Simulation summary

rev-vdW-DF2 gives a sheet of CuSnO2 (P4mm) (2 layers) a mean distance to the nearest neighbour of 2.021 Å, a height between the outermost atoms of 6.050 Å and a mean spacing of the layers of 4.478 Å.
DFT (PBE) gives a (10-10)-oriented trigonal MnCrTe2 surface (P-3m1) (thickness t = 14.2 Å) a calculated band gap of 0.00 eV.
HSE06@PBE predicts that a (001)-oriented monoclinic NbYO4 surface (P2/c) (thickness t = 7.9 Å) has an electron affinity of 2.79 eV.
DFT (LDA) gives a (100)-oriented monoclinic TiZrGeSi3 surface (C2) (thickness t = 8.7 Å) a work function of 4.25 eV.